Computed values

formula & space group & case & method & remark & effective mass of electrons [m_e] \\
\hline
AlGa4NP4 & P1 & -1.6% biaxial strain in the (001) plane & AK13 & - & 0.40 \\
C$_{18}$H$_{14}$O$_2$Se$_2$ & P$\bar{1}$ & - & r²SCAN+D3(BJ) & doubtful & 1.15 \\
Ga5P3Se3 & Pmm2 & - & GLLB-SC & - & 0.22 \\
MgBi$_2$O$_4$ & C2/m & - & DFT-r2SCAN & doubtful & 0.66 \\
SrS & Pm-3m & at 4.5 GPa & DFT-HSE06 & - & 0.34 \\
C$_6$H$_4$Br$_2$O$_2$S & Pc & (001) plane strained biaxially by +1% & rVV10 & doubtful & 0.93 \\
SrZnO$_2$ & R$\bar{3}$m & - & AM05 & - & 0.52 \\
B1 RbF & - & - & DFT-PBEsol & - & 0.47 \\
IrNTe & P2$_1$/c & - & DFT-PBEsol & doubtful: two programs disagree under PBEsol & 0.67 \\
N & P$\bar{1}$ & +0.75% uniaxial strain parallel to [010] & rev-vdW-DF2 & - & 1.35 \\
Tl$_2$Al$_2$SeS$_3$ & C2/m & - & DFT-PBEsol & - & 0.79 \\
1T-HfSe$_2$ & P$\bar{3}$m1 & +1.5% uniaxial strain parallel to [0001] & optB88-vdW & - & 0.46 \\
RbKC$_2$O$_2$ & Cmcm & +1.5% uniaxial strain parallel to [010] & DFT-HSE06 & - & 0.62 \\
HfTeHI & R3m & applied [1$\bar{1}$00]–[0001] shear of +2.25% & r²SCAN+D3(BJ) & doubtful & 0.53 \\
CS$_2$ & P4$_2$/mnm & - & MGGAC & doubtful & 1.28 \\
Ag3SnF7 & R3m & - & DFT-PBEsol & - & 0.44 \\